Computed values

monoclinic NaMn3O6 (space group C2/m, #12), (010)-oriented surface, slab thickness = 12.6 Å; SevenNet-0 (machine-learned potential); surface energy: 0.93 J/m2
orthorhombic Ti2NbSi6 (space group C222, #21), (001)-oriented surface, slab thickness = 13.1 Å; DFT-LDA (remark: doubtful: it includes the strain energy of another functional's geometry); surface energy: 2.29 J/m2
triclinic BaSiTe3 (space group P-1, #2), (100)-oriented surface, slab thickness = 16.9 Å; SCAN+rVV10 (remark: doubtful: it includes the strain energy of another functional's geometry); surface energy: 0.20 J/m2
tetragonal AlB2N2P (space group I-4m2, #119), (100)-oriented surface, slab thickness = 7.4 Å; HISS (remark: doubtful: it includes the strain energy of another functional's geometry); surface energy: 1.62 J/m2